Calculated properties

- Co₂Sb₂O₅ (space group C2/c): r²SCAN+U+rVV10 volume 17.6 Å³ per atom
- MgSc₂O₄ (space group Pbam): r2SCAN volume 10.5 Å³ per atom